DFT results

| crystal | space group | theory | remark | highest Γ-point phonon frequency [cm⁻¹] |
|---|---|---|---|---|
| MgBa5 | C2/m | MACE-MPA-0 (machine-learned potential) | without LO-TO splitting | 144 |
| SrBaSbI | R3m | SevenNet-0 (machine-learned potential) | without LO-TO splitting | 121 |
| Cu2GeO3 | Cc | PBEsol | without LO-TO splitting | 730 |
| Sn3PtRh2La3 | P-62m | PBEsol | without LO-TO splitting | 175 |
| Pd4Ni5 | I4/mmm | PET-OMat-S (machine-learned potential) | without LO-TO splitting | 247 |
| IrBaGeO6 | P312 | PBEsol | not the ground state; doubtful; without LO-TO splitting | 694 |
| ZnCu2SiO4 | C2/m | PBEsol | without LO-TO splitting | 763 |
| CaRuGa2 | R-3m | PBEsol | without LO-TO splitting | 228 |